DFT results

1. an O vacancy holding one H in amorphous Ga-Zn oxide (Ga:Zn = 1:5), charge +1, with H bonded to Ga at 1.64 Å, Zn at 1.79 Å, and 2.73 Å from the nearest O: DFT (r2SCAN) (remark: a learned potential made the glass; this method's wavenumbers just missed their lab check) largest harmonic wavenumber of the hydrogen vibrations 1646 1/cm, QTAIM charge of H -0.44 e